Simulation summary

[r2SCAN] Na₂S₂ (Immm): magnetization M = 0.0 μB/atom
[r2SCAN] CsBrF₄ (Immm): magnetization M = 0.0 μB/atom